Formula & Case & Method & Remark & Result \\
\hline
Si(111) with one F bonded to every outermost Si atom & etch step (*Si)3SiF + NF3(g) → (*Si)2SiF2 + *Si(NF2) (NF3 breaking the Si-Si back bond), 1.15 nm² cell & HSE06-D3(BJ)//r²SCAN+rVV10 & r2SCAN+rVV10 missed its lab check on barriers; a lower path may exist; a structure isn't fully relaxed; its electronic state is in doubt; the path was followed in a higher electronic state; the saddle covers only part of the step & barrier for the reverse step, starting from an intermediate 1.64 eV \\
β-Si₃N₄(0001) with Cl and NH coverages of 6.0 and 6.0 nm⁻² & etch step (*N)2SiCl2 + HCl(g) → (*N)SiCl3 + *NH (HCl breaking the Si-N back bond; once the site has reacted with 1 HCl; the site also has a dative bond to *NH2), 1.50 nm² cell & RPBE//r²SCAN+rVV10 & r2SCAN+rVV10 missed its lab check on barriers; a barrierless path may exist; a higher saddle may lie on the way; includes the relief of any strain from the step before; other bonds change too; the saddle covers only a later part of the step; the saddle covers only part of the step & reverse activation barrier 4.41 eV \\